DFT results

C7H14INaO6 (C2221); r²SCAN+rVV10; elastic constant C44 5.4 GPa; elastic constant C55 8.1 GPa; elastic constant C66 3.9 GPa
Mn2SnV3(PO4)6 (P1); r²SCAN+U; conduction-band density-of-states effective mass 19 m0; effective density of states in the conduction band at 300 K 2.1e+21 cm⁻³; gap to the next-higher conduction band in the same spin channel 0.00 eV; mdh* 15 m0; effective DOS Nv (T = 300 K) 1.4e+21 cm⁻³; valence-band separation Ev1 − Ev2 within the VBM spin channel 0.03 eV